Calculated properties

transition-state theory on optB88-vdW//r2SCAN+rVV10 (no better than guessing on published processes) predicts that the initial uptake of RuO4 after the inhibitor butylamine (100 Pa; a layer with a one-molecule gap in each cell wherever it stays) on adsorbate-free Ru(0001) against model SiOCH (methylated a-SiO2, 2.8 Si-bound CH3 and 1.4 OH per square nanometre) (partial pressure of the precursor: 10 Pa) (remark: r2SCAN+rVV10 missed its lab check on sticking probabilities; first steps on ideal surfaces, not a film's selectivity; one patch of a glass that a learned potential made; the slab may have a lower form; this approach missed its lab check on selectivity; uptake on Ru(0001) may be too high; uptake on SiOCH may be too low) has a log10 uptake rate on Ru(0001) minus log10 uptake rate on SiOCH at 150 °C of 12.0, a log10 uptake rate on Ru(0001) minus log10 uptake rate on SiOCH at 250 °C of 10.5 and a log10 uptake rate on Ru(0001) minus log10 uptake rate on SiOCH at 350 °C of 9.5.